Formula	Space group	Theory	Remark	Result
Hg2SeTe	Pmmm	revTPSS	doubtful: it includes the strain energy of another functional's geometry	formation energy 0.0 eV/atom
B1 tin carbide	-	r2SCAN	-	volume 13 Å³/atom